Q: What does r2SCAN give for W4BC (space group P2/c, No. 13) (superlattice with 1/1 periodicity)?
A: The mean C–neighbor distance (6 nearest neighbors) is 2.122 Å and the mean B–neighbor distance (6 nearest neighbors) is 2.150 Å.

Task: estimate the r2SCAN result for Y10BC (space group P2/m, No. 10) (superlattice with 1/1 periodicity).
Answer: mean C–neighbor distance (6 nearest neighbors) 2.478 Å and mean B–neighbor distance (6 nearest neighbors) 2.575 Å

Q: What does r2SCAN give for Ti4CN (space group Pmma, No. 51) (superlattice with 2/2 periodicity)?
A: The mean C–neighbor distance (6 nearest neighbors) is 2.096 Å.

Task: estimate the r2SCAN result for Zr6Si2BC (space group C2/m) (1 + 1 superlattice).
Answer: mean C–neighbor distance (6 nearest neighbors) 2.325 Å and mean B–neighbor distance (6 nearest neighbors) 2.382 Å